TaSnSSe3, 2D form by HSE06 -> N(E) within ~0.4 eV of E_F 0.270 states/eV per atom
Ti2NiAl [I4/mmm] by GGA-PBEsol (remark: without LO-TO splitting) -> maximum zone-center phonon frequency (no LO-TO splitting) 323 1/cm
Fe3Pt4Cu [P4/mmm], Cr on the Fe site (Cr_Fe) (site 1 of 2), x_Cr = 8.33% by r²SCAN -> N(E) within ~0.4 eV of E_F 0.619 states/eV per atom, spin polarization P close to the Fermi level -38.62 %, total spin moment per cell 43.87 μ_B, highest spin moment of any atom 3.364 μ_B
La2SnGe2 [P4/mbm], neutral Sn-on-Ge antisite, 30-atom cell by r²SCAN -> maximum atomic displacement in the host lattice 0.092 Å
ZrPd14Bi [P4/mmm], neutral interstitial N atom (N_i), relative to the pure elements, supercell of 32 atoms by r²SCAN -> defect formation energy 1.79 eV
Ti2NbAl9 [Immm] by GGA-PBEsol -> minimum optical phonon frequency ω_min at the Γ point (imaginary modes negative) 171.0 1/cm
ordered Hf0.5Ti1.5CN [P4/mmm] by GGA-PBEsol -> N(E) within ~0.4 eV of E_F 0.308 states/eV per atom
Y3Sb2Se(11-20) slab [P-3m1], 6.4-Å-thick slab by r²SCAN -> surface energy per unit area 1.10 J/m^2
Mg2La8In(001) slab [C2/m], 7.6-Å-thick slab by r²SCAN -> calculated VBM–CBM gap 0.00 eV
ordered GaSe0.5S0.5 [R3m], 2D form, 3 layers thick by SevenNet-l3i5+D3(BJ) (machine-learned potential) -> cleaving energy 0.31 J/m^2
Mn4Co3Ni [P4/mmm] by HSE06 (remark: doubtful: it includes the strain energy of another functional's geometry) -> formation energy from the elements -0.06 eV/atom
MgSc5Se6(010) slab [C2/m], 17.2-Å-thick slab by HSE06 -> calculated VBM–CBM gap 0.00 eV